## h-BN (P63/mmc), N on B's site next to interstitial H, at the measured lattice, charge 0, spin 1/2, about Cs symmetry, nucleus: B with 3 N at 1.43 to 1.44 Å, 2.44 Å from the atom with the most spin, mean of 2 alike
HSE06 hybrid DFT results
nuclear quadrupole coupling constant of ¹¹B: 3.64 MHz
asymmetry parameter η: 0.11
net spin within the atom's Voronoi cell: 0.018 electrons
integrated s spin density inside the atomic PAW sphere: 0.003 electrons
PAW-sphere p spin population of the atom: 0.011 electrons